First-principles data

r2SCAN+rVV10 gives C$_{10}$H$_{15}$NO$_3$ (No. 4) an average partial charge on carbon by Bader partitioning of 0.38 e, an average partial charge on hydrogen by Bader partitioning of 0.07 e, an average partial charge on oxygen by Bader partitioning of -1.19 e and an average partial charge on nitrogen by Bader partitioning of -1.30 e.